- Ag2InGaSe4 (I-4): G0W0 from r2SCAN G0W0 Fermi surface complexity factor for electrons 0.9, minimum eigenvalue of the G0W0 electron effective mass tensor 0.11 m₀, G₀W₀ conduction-band effective mass in the heavy-mass direction 0.11 m₀, assured electron Fermi-surface complexity factor N<sub>v</sub>*K* at the G₀W₀ level 0.9, assured G0W0 electron DOS effective mass 0.11 m₀
- trigonal lanthanum scandium borate: r2SCAN κ<sub>L</sub> along a at 300 K (BTE, r2SCAN) 2.88 W/(m K), κ<sub>lat</sub>,b (300 K, BTE, r2SCAN) 2.88 W/(m K), phonon thermal conductivity along the c axis at 300 K from r2SCAN Boltzmann transport calculations 2.88 W/(m K), phonon mean free path at 50% cumulative lattice thermal conductivity at 300 K (BTE, r2SCAN) 5.5 nm, isotope-pure κ<sub>ph</sub> at T = 300 K, averaged over directions (BTE, r2SCAN) 2.92 W/(m K), proportion of heat-carrying phonon scattering due to four-phonon interactions in an r2SCAN BTE calculation at 300 K 28.0 % [expt.: LaSc3(BO3)4 (monoclinic, C2/c): thermal conductivity 3.2 W/(m K) (single crystal, 300 K, undoped); LaSc3(BO3)4 (phase not stated): thermal conductivity 3.52 W/(m K) (undoped host)]
- TiSe2 (Fd-3m): r2SCAN+rVV10 ΔE<sub>f</sub> -1.3 eV atom⁻¹
- Fe3 Ga2 O16 P4 (P-1), temperature: 300: Boltzmann equation in r2SCAN+U (remark: without scattering by spins) average κ<sub>lat</sub> (r2SCAN+U, 300 K) 2.56 W/(m K), smallest principal value of the lattice thermal conductivity tensor at 300 K from the Boltzmann transport equation with r²SCAN+U 2.16 W/(m K), r2SCAN+U Boltzmann-transport phonon thermal conductivity anisotropy factor (highest/lowest direction) at T = 300 K 1.49